{"formula": "ilmenite-type ZnTiO₃", "sg": "R3̄", "xc": "hybrid DFT (HSE06)", "average volume per atom [Å^3/atom]": 10.3}
{"formula": "Al2MoO6", "sg": "P42/mnm", "xc": "hybrid DFT (HSE06)", "HSE06 lattice thermal conductivity in the a direction at 300 K from the phonon BTE [W/m·K]": 10.44, "lattice thermal conductivity κb at 300 K from HSE06 BTE calculations [W/m·K]": 10.44, "c-axis κl at T = 300 K obtained by solving the BTE at the HSE06 level [W/m·K]": 8.57, "cutoff MFP giving half of the total lattice thermal conductivity at 300 K by the BTE with the HSE06 hybrid functional [nm]": 26.7, "HSE06-BTE average κ_lat at 300 K with no isotope scattering [W/m·K]": 9.97, "fraction of the scattering of heat-carrying phonons arising from four-phonon (4ph) processes in an HSE06 Boltzmann transport calculation at 300 K [%]": 6.6}